DFT results

rev-vdW-DF2 run on Al(Me-amd)(CH3) adsorbed on Ni(111), Me-amd: N,N'-dimethylacetamidinate finished: internal C-C bond length of the adsorbate = 1.51 angstrom